Calculated properties

At the r²SCAN level, tetragonal Sc5Ir4Cu (space group P4/mmm, tetragonal) shows a mean atoms-in-molecules (AIM) charge on Sc of 1.61 e, a mean atoms-in-molecules (AIM) charge on Ir of -1.71 e and a mean atoms-in-molecules (AIM) charge on Cu of -1.22 e.

At the r²SCAN level, monoclinic La8MgAg2 (space group C2/m, monoclinic) shows a mean atoms-in-molecules (AIM) charge on La of 0.47 e, a mean atoms-in-molecules (AIM) charge on Mg of -0.73 e and a mean atoms-in-molecules (AIM) charge on Ag of -1.52 e.

According to r2SCAN+rVV10, triclinic C34H30N2NiO12 (space group P-1, triclinic) has a mean atoms-in-molecules (AIM) charge on N of -1.31 e, a mean atoms-in-molecules (AIM) charge on H of 0.27 e, a mean atoms-in-molecules (AIM) charge on Ni of 1.34 e, a mean atoms-in-molecules (AIM) charge on C of 0.25 e and a mean atoms-in-molecules (AIM) charge on O of -1.26 e.

At the r²SCAN level, orthorhombic Y3MgAgAu2Al2 (space group Amm2, orthorhombic) shows a mean atoms-in-molecules (AIM) charge on Y of 1.69 e, a mean atoms-in-molecules (AIM) charge on Mg of 1.39 e, a mean atoms-in-molecules (AIM) charge on Ag of -2.45 e, a mean atoms-in-molecules (AIM) charge on Au of -2.47 e and a mean atoms-in-molecules (AIM) charge on Al of 0.46 e.

According to r2SCAN+rVV10, monoclinic C3H2KN5O5 (space group P21/c, monoclinic) has a mean atoms-in-molecules (AIM) charge on K of 0.89 e, a mean atoms-in-molecules (AIM) charge on C of 1.28 e, a mean atoms-in-molecules (AIM) charge on O of -0.66 e, a mean atoms-in-molecules (AIM) charge on N of -0.49 e and a mean atoms-in-molecules (AIM) charge on H of 0.50 e.

At the r²SCAN level, tetragonal LaY(AsO4)2 (space group I-4, tetragonal) shows a mean atoms-in-molecules (AIM) charge on La of 2.28 e, a mean atoms-in-molecules (AIM) charge on Y of 2.36 e, a mean atoms-in-molecules (AIM) charge on As of 2.86 e and a mean atoms-in-molecules (AIM) charge on O of -1.29 e.

At the r2SCAN+U level, monoclinic Ni2UO2(PO4)2 (space group C2/m, monoclinic) shows a mean atoms-in-molecules (AIM) charge on Ni of 1.43 e, a mean atoms-in-molecules (AIM) charge on U of 3.17 e, a mean atoms-in-molecules (AIM) charge on P of 3.90 e and a mean atoms-in-molecules (AIM) charge on O of -1.38 e.

According to r2SCAN+rVV10, monoclinic K2MgU2Te6 (space group C2/m, monoclinic) has a mean atoms-in-molecules (AIM) charge on K of 0.80 e, a mean atoms-in-molecules (AIM) charge on Mg of 1.65 e, a mean atoms-in-molecules (AIM) charge on U of 1.77 e and a mean atoms-in-molecules (AIM) charge on Te of -1.13 e.

At the r2SCAN+U level, rhombohedral EuVF6 (space group R-3, rhombohedral) shows a mean atoms-in-molecules (AIM) charge on Eu of 2.20 e, a mean atoms-in-molecules (AIM) charge on V of 2.25 e and a mean atoms-in-molecules (AIM) charge on F of -0.74 e.

At the r²SCAN level, orthorhombic ordered In0.4Ga0.6 (space group Fdd2, orthorhombic) shows a mean atoms-in-molecules (AIM) charge on In of 0.23 e and a mean atoms-in-molecules (AIM) charge on Ga of -0.15 e.

At the r²SCAN level, Tb3NS3 (space group Pnma) shows a mean atoms-in-molecules (AIM) charge on Tb of 1.95 e, a mean atoms-in-molecules (AIM) charge on N of -1.75 e and a mean atoms-in-molecules (AIM) charge on S of -1.37 e.

At the r2SCAN+rVV10 level, NiFeTe2 (space group P-4m2) shows a mean atoms-in-molecules (AIM) charge on Ni of -0.03 e, a mean atoms-in-molecules (AIM) charge on Fe of 0.59 e and a mean atoms-in-molecules (AIM) charge on Te of -0.28 e.

At the r²SCAN level, tetragonal TiW2Ir9 (space group P4/mmm, tetragonal) shows a mean atoms-in-molecules (AIM) charge on Ti of 1.65 e, a mean atoms-in-molecules (AIM) charge on W of 1.37 e and a mean atoms-in-molecules (AIM) charge on Ir of -0.49 e.

According to r²SCAN, orthorhombic MgFe2B6 (space group Immm, orthorhombic) has a mean atoms-in-molecules (AIM) charge on Mg of 1.71 e, a mean atoms-in-molecules (AIM) charge on Fe of 0.50 e and a mean atoms-in-molecules (AIM) charge on B of -0.45 e.

At the r²SCAN level, tetragonal Y2Cu3ZnGe4 (space group P-4m2, tetragonal) shows a mean atoms-in-molecules (AIM) charge on Y of 1.73 e, a mean atoms-in-molecules (AIM) charge on Cu of -0.34 e, a mean atoms-in-molecules (AIM) charge on Zn of 0.13 e and a mean atoms-in-molecules (AIM) charge on Ge of -0.64 e.

According to r²SCAN, orthorhombic ScHf2Pt3 (space group Pmmn, orthorhombic) has a mean atoms-in-molecules (AIM) charge on Sc of 1.67 e, a mean atoms-in-molecules (AIM) charge on Hf of 1.85 e and a mean atoms-in-molecules (AIM) charge on Pt of -1.79 e.